| crystal | symmetry | system | method | remark | result |
|---|---|---|---|---|---|
| clean GaN(0001)-2×2 with Ga adatoms | - | band of the antisymmetric stretch of H bonded to two Ga (mixed with the symmetric stretch of H bonded to two Ga; one mode per cell) at the reacting site after the step H2(g) → H* + H* (at an adatom and the nearest rest atom (bare Ga and bare Ga)), 1.0 nm² cell | r2SCAN+rVV10 | the product may have lower forms | harmonic wavenumber 1351 cm-1; harmonic wavenumber with D in place of H 956 cm-1 |
| OH-terminated α-cristobalite SiO2(101) with 4.9 single Si-OH groups per nm² | - | band of the bend of OH bonded to two Hf (mixed with the Hf-O stretch of OH bonded to two Hf; the lower in wavenumber of 2 such; one mode per cell) at the reacting site after the step Hf-O-H* + HfCl4 → Hf-O-HfCl3* + HCl (earlier: HfCl4 binds at O-H and loses Cl as HCl, then H2O replaces the grafted group's Cl with OH, releasing HCl (three times)), 1.6 nm² per periodic cell | r2SCAN+rVV10 | such values missed their lab check in r2SCAN+rVV10; the product may have lower forms | harmonic wavenumber 472 cm-1 |
| otherwise H-terminated Si(110) | - | band of the Si-H stretch of SiH bonded to three Si (3 modes per cell) at the reacting site after the step AsH3(g) → AsH2* + H* (at two bonded surface atoms (bare Si and bare Si)), 1.3 nm² per periodic cell | rev-vdW-DF2 | the product may have lower forms | harmonic wavenumber (intensity-weighted mean) 2082 cm-1 |
| hafnon (hafnium silicate) | - | boron-on-silicon substitution, charge -1, D2d symmetry, local vibrational mode: the 2nd highest of 3, 2-fold degenerate, in a phonon gap | DFT (r2SCAN) | its lab check passed, but had no case like this | harmonic wavenumber 784 cm-1; harmonic wavenumber (¹⁰B in place of ¹¹B at the defect's B) 811 cm-1 |
| AlN(10-10) with 1 ML NH2 atop surface Al and 1 ML H atop surface N (one per site) | - | band of the bend of NH bonded to three Al (the lower in wavenumber of 2 such; one mode per cell) at the reacting site after the step N-H* + MoO2Cl2 → N-MoO2Cl* + HCl, 0.9 nm² per periodic cell | rev-vdW-DF2 | the product may have lower forms | harmonic wavenumber 954 cm-1 |
| bare β-Si3N4(0001) | - | band of the antisymmetric Si-N stretch of N bonded to Hf and two Si (mixed with the Hf-N stretch of N bonded to Hf and two Si; one mode per cell) at the reacting site after the step Hf(NEtMe)4 → Hf(NEtMe)3* + NEtMe*, 1.5 nm² cell | r2SCAN+rVV10 | such values missed their lab check in r2SCAN+rVV10; the product may have lower forms | harmonic wavenumber 955 cm-1; harmonic wavenumber with D in place of H 950 cm-1 |
| α-alumina | - | nitrogen–hydrogen defect pair (N(O)–H(i)), charge 0, C1 symmetry, local vibrational mode: the 2nd highest of 3, a bend or wag of H across its bond to N | HSE06 at r2SCAN's lattice | - | harmonic wavenumber 1266 cm-1 |
| monoclinic HfO2 | P21/c | interstitial H next to interstitial O, charge +1, at a 3-fold site of O, C1 symmetry, local vibrational mode: the 2nd highest of 4, a bend or wag of H across its bond to O | DFT (r2SCAN) | - | harmonic wavenumber 917 cm-1; harmonic wavenumber (¹⁸O in place of ¹⁶O at an O 0.97 Å from the defect's H) 913 cm-1 |